First-principles data

| Compound | Symmetry | Case | Theory | Density of electronic states g(E) within roughly 0.4 eV on either side of the Fermi level [states/eV per atom] |
|---|---|---|---|---|
| MgLaRhSi2 | I-4m2 | Bi substituting for Si, 1 in 10 | PBEsol | 0.442 |
| Zn11PdZr | #2 | Pd_Zn (q = 0) (next to 1 Pd, 9 Zn and 2 Zr), 26-atom cell | HSE06 | 0.282 |
| Zr5NiSb3 | P63/mcm | Ta substituting for Zr (8-fold site), 1 in 20 | LDA | 0.671 |
| cubic TiC | - | - | rev-vdW-DF2 | 0.163 |